r2SCAN + SOC predicts that YMnAlS4 in Imma, #74 has an orbital magnetic moment of manganese with spins along the b axis of 0.005 μB and an orbital contribution to the Mn magnetic moment with spins oriented along the c axis of 0.005 μB.

r2SCAN + SOC predicts that Al2VF9 in P-3m1, #164 has an orbital magnetic moment of vanadium with spins along the b axis of -0.039 μB.

r2SCAN + SOC gives Fe2VGe in Fm-3m, #225 an orbital contribution to the Fe magnetic moment with spins oriented along the c axis of 0.035 μB and a m_orb(Fe) for M ∥ a of 0.034 μB.

r2SCAN + SOC gives MnCoZn4 in C2/m a μ_orb of Mn (spins ∥ [−0.12 0.01 1]) of 0.005 μB, a μ_orb of Co (spins ∥ [−0.12 0.01 1]) of 0.088 μB, a μ_orb of Mn (spins ∥ [0.82 −0.78 1]) of 0.017 μB and a μ_orb of Co (spins ∥ [0.82 −0.78 1]) of 0.082 μB.

r2SCAN + SOC predicts that CsMnGe2Br8 in P-1, #2 has a μ_orb of Mn (spins ∥ [−0.72 1 −0.51]) of 0.041 μB and a μ_orb of Mn (spins ∥ [1 −0.13 −0.32]) of 0.027 μB.

r2SCAN + SOC predicts that CrRh4ZnGa2 in P4/mmm, #123 has an orbital contribution to the Cr magnetic moment with spins oriented along the c axis of 0.008 μB, an orbital contribution to the Rh magnetic moment with spins oriented along the c axis of -0.007 μB, an orbital magnetic moment of chromium with spins along the b axis of 0.002 μB and an orbital magnetic moment of rhodium with spins along the b axis of -0.008 μB.

r2SCAN + SOC gives NiPt3Al in Cmcm, #63 an orbital magnetic moment of nickel with spins along the b axis of 0.016 μB and an orbital contribution to the Ni magnetic moment with spins oriented along the c axis of 0.011 μB.

r2SCAN + SOC gives Y2MnAgC in P4/mmm, #123 an orbital contribution to the Mn magnetic moment with spins oriented along the c axis of 0.003 μB, a m_orb(Mn) for M ∥ a of 0.002 μB and a m_orb(Ag) for M ∥ a of -0.003 μB.

r2SCAN + SOC predicts that ZnFeRhO4 in Imma, #74 has an orbital moment μL of Fe with magnetisation parallel to [014] of 0.021 μB and a m_orb(Fe) for M ∥ a of 0.017 μB.

r2SCAN + SOC predicts that MnAl2Se2S2 in C2, #5 has a μ_orb of Mn (spins ∥ [1 0.58 0.23]) of 0.009 μB and a μ_orb of Mn (spins ∥ [1 −0.92 −0.20]) of 0.009 μB.

r2SCAN + SOC gives La6RhO12 in R-3 an orbital contribution to the Rh magnetic moment with spins oriented along the c axis of 0.005 μB and a m_orb(Rh) for M ∥ a of 0.014 μB.

r2SCAN + SOC gives FePd9Sb2 in P4/mmm an orbital contribution to the Fe magnetic moment with spins oriented along the c axis of 0.052 μB and a m_orb(Fe) for M ∥ a of 0.069 μB.

r2SCAN + SOC predicts that TaCoRh2 in P4/mmm, #123 has an orbital contribution to the Rh magnetic moment with spins oriented along the c axis of 0.009 μB, a m_orb(Ta) for M ∥ a of -0.012 μB and a m_orb(Rh) for M ∥ a of 0.006 μB.

r2SCAN + SOC predicts that Zr3Co2Al5 in P4/mbm, #127 has an orbital contribution to the Co magnetic moment with spins oriented along the c axis of 0.015 μB and a m_orb(Co) for M ∥ a of 0.018 μB.

r2SCAN + SOC predicts that Y2Ru3Al in R-3m, #166 has an orbital contribution to the Ru magnetic moment with spins oriented along the c axis of 0.051 μB, an orbital contribution to the Al magnetic moment with spins oriented along the c axis of 0.001 μB, a m_orb(Y) for M ∥ a of -0.008 μB, a m_orb(Ru) for M ∥ a of 0.051 μB and a m_orb(Al) for M ∥ a of -0.004 μB.

r2SCAN + SOC gives Ni3Rh4Ir in C2/m a μ_orb of Ir (spins ∥ [−0.84 0 1]) of -0.005 μB and an orbital magnetic moment of iridium with spins along the b axis of -0.020 μB.